Computed values

r2SCAN meta-GGA predicts that CrMnB₄ (P6/mmm) has a compression modulus of 210 GPa.
r2SCAN meta-GGA gives LiPbGaF₆ (P312) a principal EFG component Vzz at the Ga site of 0.26 ×10²¹ V/m², an EFG asymmetry parameter η at the Ga site of 0.00, an absolute value of eQV_zz/h at the gallium nucleus of 1.08 MHz, a highest pure quadrupole resonance frequency of gallium of 0.541 MHz, a principal EFG component Vzz at the F site of 8.35 ×10²¹ V/m² and an EFG asymmetry parameter η at the F site of 0.37.
r2SCAN meta-GGA gives MnNi3Zn2 (P4/mmm) a principal EFG component Vzz at the Mn site of 1.45 ×10²¹ V/m², an EFG asymmetry parameter η at the Mn site of 0.00, an absolute value of eQV_zz/h at the manganese nucleus of 11.6 MHz, a highest pure quadrupole resonance frequency of manganese of 3.48 MHz, a principal EFG component Vzz at the Zn site of -0.50 ×10²¹ V/m² and an EFG asymmetry parameter η at the Zn site of 0.00.
r2SCAN meta-GGA predicts that Co₂ZnSn (P4/mmm) has a N(EF) including spin-orbit coupling of 0.26 per eV per atom.
r2SCAN meta-GGA predicts that Rh₄Zn₂InSn (P4/mmm) has a shear elastic modulus of 80.8 GPa, a Young's modulus E of 212 GPa, a ν of 0.31, a crystallographic density Dx of 10.8 g cm⁻³, a hydrostatic bulk modulus of 187 GPa and a universal anisotropy index A^U of 0.15.
r2SCAN+rVV10 predicts that ordered Sn₃AsSe₁.₅S₀.₅ (C2/m) has a nearest-neighbour Sn–As distance of 2.85 Å, a nearest-neighbour Sn–S distance of 2.88 Å and a nearest-neighbour Sn–Se distance of 2.91 Å.
r2SCAN+rVV10 predicts that Y₅CuTe₄ (I4/m) has an enthalpy of formation of -1.3 eV atom⁻¹.
r2SCAN meta-GGA gives K₄Pa₃UN₈ (R-3m) a distance to the convex hull of 0.0 meV/atom, a cohesive energy Ec of 5.51 eV atom⁻¹, a crystallographic density Dx of 7.01 g cm⁻³ and a formation energy per atom including spin-orbit coupling of -1.395 eV atom⁻¹.